Q: What does r²SCAN give for the (111) surface of Sc2AsP (P4/nmm)?
A: The E_vac − EF is 4.4 eV.

Q: What does r²SCAN give for the hexagonal NiFe3Zr2(11-20) surface (No. 194)?
A: The E_vac − EF is 4.1 eV.